First-principles data

Formula; Symmetry; Method; Formation energy [eV/atom]
CuTi₂O₁₀P₂; P2₁/c; r2SCAN+U; -2.6
TlAu₂TbAs₂; P6₃/mmc; DFT (r2SCAN); -0.6